compound	space group	theory	calculated largest gap near EF [eV]	calculated gap between the highest occupied and lowest unoccupied levels [eV]
orthorhombic CdNa2Br4	Cmmm	DD-RSH-CAM	6.128	6.128